Calculated properties

| crystal | space group | theory | result |
|---|---|---|---|
| Al₉Ni₃Dy | R32 | r2SCAN | ρ$_{calc}$ 4.69 g/cm3; E$_{compound}$ − E$_{competing}$ phases -23 meV/atom; D(E$_{F}$) 0.17 per eV per atom |
| Ca$_{6}$N$_{3}$IBr$_{2}$(0001) | P-3m1 | r2SCAN | E$_{vac}$ − E$_{VBM}$ 5.6 eV |